Simulation summary

ordered AlTa0.5Nb0.5O4 (No. 30), neutral aluminum antisite on the niobium site, 48-atom cell, from the pure elements by r²SCAN+D3(BJ) (remark: doubtful: it includes the strain energy of another functional's geometry) → formation enthalpy 4.75 eV
Sb3AsSe3 (R3m), neutral Sb-on-Se antisite, 28-atom cell, from the pure elements by DFT (PBEsol) → formation enthalpy 0.97 eV
Mg2ZnO3 (Immm), neutral Mg vacancy, 30-atom cell, from the pure elements by DFT (PBE) → formation enthalpy 7.15 eV
CdLi3Na3Br8 (No. 12), neutral lithium-site vacancy (site 2 of 2), 30-atom cell, from the pure elements by PW91 (remark: doubtful: it includes the strain energy of another functional's geometry) → formation enthalpy 3.92 eV
CoPtSi2 (Pmn21), neutral H interstitial, 32-atom cell, from the pure elements by DFT (PBE) (remark: doubtful: it includes the strain energy of another functional's geometry) → formation enthalpy 0.65 eV
PdSr2O3 (No. 71), neutral strontium self-interstitial, 30-atom cell, from the pure elements by r2SCAN meta-GGA → formation enthalpy 2.51 eV
zinc aluminate spinel (No. 227), neutral zinc-site vacancy, 28-atom cell, from the pure elements by DFT (PBE) → formation enthalpy 6.09 eV
Pd2Pt (No. 139), neutral palladium-site vacancy, 27-atom cell, Pt-rich by DFT (PBE) → formation enthalpy 1.15 eV
aluminum oxide (Al2O3) (No. 148), neutral aluminum-site vacancy (site 3 of 3), 40-atom cell, Al-rich by TPSS (remark: doubtful: it includes the strain energy of another functional's geometry) → formation enthalpy 11.17 eV
InGaAl2O6 (R3), neutral O interstitial, 40-atom cell, from the pure elements by DFT (PBE) (remark: doubtful: it includes the strain energy of another functional's geometry) → formation enthalpy 2.96 eV
InSc2YN4 (No. 119), neutral scandium antisite on the indium site, 32-atom cell, from the pure elements by LAK (remark: doubtful: it includes the strain energy of another functional's geometry) → formation enthalpy -4.43 eV
WMoS2Te2 (P3m1), neutral W-on-Mo antisite, 24-atom cell, from the pure elements by r²SCAN+rVV10 (remark: doubtful: it includes the strain energy of another functional's geometry) → formation enthalpy 0.49 eV